| Crystal | Case | Functional | Remark | Result |
|---|---|---|---|---|
| bare W-terminated WC(0001) | reaction Ru(tmm)(CO)3 → C7H5O3Ru* + H* (by C-H scission; Ru(tmm)(CO)3 = tricarbonyl(trimethylenemethane)ruthenium) at a full inhibitor layer of aniline (bound by aniline → C6H6N* + ½ H2; 3.4 per nm²), less one molecule per cell,, lateral cell area: 0.88 nm² | r2SCAN+rVV10 | the layer has a lower form | Bader charge of the reacting C atom at the transition state -0.57 e; Bader charge of the reacting H atom at the transition state -0.18 e |
| clean copper (110) surface | reaction MoCl5 → MoCl4* + Cl*, lateral cell area: 1.08 nm² | r2SCAN+rVV10 | the saddle may be that of another motion | Mo-Cl distance at the transition state (a bond that the reaction breaks) 4.07 Å; lower bound on the transition state's imaginary frequency 21 cm-1; zero-point correction to the transition-state energy (relative to the separated reactants) 0.00 eV |
| bare Ru(0001) | HfI4 adsorbed on a full inhibitor layer of bis(dimethylamino)dimethylsilane (bound by SiMe2(NMe2)2 → SiC6H17N2* + ½ H2; 1.9 per nm²), less one molecule per cell,, 1.57 nm² cell | r2SCAN+rVV10 | not checked against measurements | molecular adsorption energy (negative if bound) -4.43 eV |
| OH-terminated amorphous SiO<sub>2</sub> (4.1 OH nm⁻²) | reaction CoCp(CO)2 → Co(C5H5)(CO)* + CO (CoCp(CO)2 = dicarbonyl(cyclopentadienyl)cobalt) at a full inhibitor layer of bis(dimethylamino)dimethylsilane (bound by SiMe2(NMe2)2 + H* → SiC4H12N* + C2H7N; 2.1 per nm²), lateral cell area: 1.45 nm² | r2SCAN+rVV10 | not checked against measurements; one patch of a glass that a learned potential made; the slab has a lower form | reaction energy (from the separated reactants to the adsorbed products) 1.44 eV; reaction energy (from the separated reactants to the separated products) 1.64 eV |